Within r²SCAN+rVV10, F adatom on clean Pd(111) (surface concentration 0.95E14 cm-2) is found to have a net Bader charge on the adsorbate of -0.64 e, a work function change on adsorption of 0.22 eV and a magnitude of the adsorbate's Hirshfeld spin moment of 0.00 μB.
A Ge_i center in zincblende Si0.5Ge0.5 (atomically ordered alloy, global-minimum geometry for each charge state q) was studied in r2SCAN (remark: not checked against measurements), where its isotropic principal value of the elastic dipole (positive if it expands the crystal) (charge +2, Fermi level at the valence band top) equals 10.6 eV.